TlGaSeTe [R3m] | LDA | single-crystal elastic constant C44 13.04 GPa | polycrystalline Poisson's ratio ν (Hill average) 0.266